monoclinic HgZnSSe (Cm), S_Se^{0} (site 3 of 3), 48 atoms per supercell, pure elements as reference by vdW-DF2 (remark: doubtful: it includes the strain energy of another functional's geometry) → defect formation energy -0.6 eV
rhombohedral Al2PSb (R3m) by TASK → computed largest spacing between adjacent energy levels near the Fermi level 1.184 eV, computed energy of the lowest unoccupied state relative to the highest occupied state 1.184 eV
triclinic HfTiCr6C4N4 (P-1) by SevenNet-l3i5 (machine-learned potential) → V/N 10 Å³/atom
triclinic Zn2SSe (P1), Zn_Se^{0} (site 2 of 3), cell size N_atoms = 36 by HSE06 (remark: doubtful) → net spin magnetic moment per cell 2 μ_B
monoclinic Cd5STe4 (Cm), Se_Te (site 4 of 4), 1 of 12 replaced by PBEsol+D3(BJ) → energy of substitution -0.5 eV
CeH2P2O6, La_Ce in a sheet, 1 of 4 replaced by PBEsol+SOC → work function φ 6.8 eV
tetragonal BaPtIn3 (P4/nmm), (100) surface, t_film = 4.8 Å by HSE12s → computed E_gap 0.0 eV
Sn6SiO8 (F-43m) by r2SCAN → formation energy from the elements -1.7 eV/atom
D019 MoCo3 (P63/mmc) by PBEsol → density of states N(E) averaged over approximately E_F ± 0.2 eV 0.821 states/eV per atom, spin polarisation of the electronic states near the Fermi level -0.94 %, maximum spin magnetic moment on a single atom 0.310 μ_B
hexagonal Sc4InC2S (P-6m2), (11-20) surface, t_film = 6.7 Å by HSE06 → density of states N(E) averaged over approximately E_F ± 0.2 eV 0.187 states/eV per atom
CaBiO2Cl (P21/m) by SCAN+rVV10 (remark: doubtful: it includes the strain energy of another functional's geometry) → formation energy from the elements -2.2 eV/atom
rhombohedral Ag3Cu2Al3 (R3m), (11-20) surface, t_film = 7.1 Å by r2SCAN → surface energy σ 1.1 J m-2
triclinic In2Al2AsSb3 (P1), (010) surface, t_film = 8.8 Å by PBEsol → surface energy σ 0.5 J m-2
tetragonal BaIr4Si4 (I4/m) by PBEsol → minimum optical phonon frequency ω_min at the Γ point (imaginary modes negative) 75.01 cm-1
monoclinic W3SnS4Se4 (Pm), Sn_W^{0} (next to 1 S and 5 Se), cell size N_atoms = 24 by r2SCAN+rVV10 → density of states N(E) averaged over approximately E_F ± 0.4 eV 0.377 states/eV per atom
YRhAu2 (I4/mmm) by PBEsol → V/N 18 Å³/atom